r2SCAN+rVV10 gives wurtzite Al₀.₆₇Sc₀.₃₃N(0001) sandwiched between short-circuited Ru(0001) electrodes (8 cation planes thick, ordered alloy with zigzag chains of the rarer cation, hcp Ru strained to fit the film, abrupt single-domain model, with 1/3 N removed for each outermost cation at its top interface, polarized away from the top interface, planes counted from the interface that the polarization points away from) (remark: not checked against measurements) an out-of-plane component of the cation–anion relative polar displacement for cation layer 8 of 0.56 Å.